native tungsten oxide, modeled as amorphous WO3 with 4.1 OH groups per nm², relative to amorphous SiO2 with 4.1 OH groups per nm², initial uptake of tricarbonyl(trimethylenemethane)ruthenium with no inhibitor, under 10 Pa of precursor
functional: transition-state theory on ωB97M-V//r²SCAN+rVV10 (no better than guessing on published processes)
remark: r2SCAN+rVV10 missed its lab check on sticking probabilities; first steps on ideal surfaces, not a film's selectivity; one patch of a glass that a learned potential made; the reference surface relaxed to a lower form; the slab has a lower form; this approach missed its lab check on selectivity
log₁₀ of the uptake-rate ratio of oxidized W to SiO2 at 150 °C: 0.4